DFT results

Q: What does HSE06@PBE give for HfGeSi4N8 [R3m]?
A: The calculated band gap is 2.73 eV.

Task: estimate the PBE result for orthorhombic HfZr3O8 [Amm2].
Answer: calculated band gap 4.12 eV

Q: What does LDA (VWN) give for rhombohedral FeCl2 [R-3m] ((0001)-plane biaxial strain: +1.5%)?
A: The calculated band gap is 0.00 eV.

Q: What does optB88-vdW give for monoclinic Fe3Ni3Se8 [C2/m] ((001)-plane biaxial strain: -1.5%)?
A: The calculated band gap is 0.00 eV.